r²SCAN run on GaN (gallium mononitride) (space group P63mc, No. 186), periodically ordered alloy containing 1 Be_Ga per 8 Ga lattice sites, wurtzite phase, neutral Ga7BeN8 cell with P3m1 symmetry, under uniaxial tensile stress in the [0001] direction finished: shortest Be-N distance (among the unstrained crystal's neighbours, at the highest stress) = 1.79 Å, longest Be-N distance (among the unstrained crystal's neighbours, at the highest stress) = 2.22 Å, shortest Ga-N distance (among the unstrained crystal's neighbours, at the highest stress) = 1.93 Å, longest Ga-N distance (among the unstrained crystal's neighbours, at the highest stress) = 2.06 Å